Simulation summary

| formula | symmetry | system | method | result |
|---|---|---|---|---|
| Hf2Zr2Ti3N7 | R3m | - | PET-OMAD-S (machine-learned potential) | bulk modulus 249 GPa |
| CdFeTa2O7 | Ima2 | - | r2SCAN | net moment 0.00 μB/atom |
| CoPdBr4 | - | freestanding sheet | optB86b-vdW | density of states within about 0.2 eV of the Fermi level 1.378 states/eV per atom; spin polarisation near the Fermi level -32.66 %; largest spin moment on one atom 2.275 μB |
| K2TaNbO6 | Pm | -2.25% biaxial strain in the (001) plane | r2SCAN | energy relative to the unstrained cell 12.85 meV/atom; mean in-plane stress, positive in tension -7.417 GPa |
| PdSiC | F-43m | - | LDA | density of states within about 0.2 eV of the Fermi level 0.464 states/eV per atom; mean Fermi velocity 5.058 10⁵ m/s |
| VPbO4 | Cmmm | using the VSnO4 cell parameters | PBEsol | mean distance to the nearest neighbour 1.903 Å; mean distance from the Pb site to its 6 nearest neighbours 2.111 Å |
| Al4Zr2C5 | R-3m | biaxially strained by -1.5% in the (0001) plane | PBEsol | density of states within about 0.4 eV of the Fermi level 0.175 states/eV per atom; energy relative to the unstrained cell 8.202 meV/atom; mean in-plane stress, positive in tension -7.483 GPa |
| TiSi | Cmmm | +0.8% uniaxial strain along [001] | PBE | density of states within about 0.2 eV of the Fermi level 0.590 states/eV per atom; energy relative to the unstrained cell 0.522 meV/atom; uniaxial stress, positive in tension 1.267 GPa |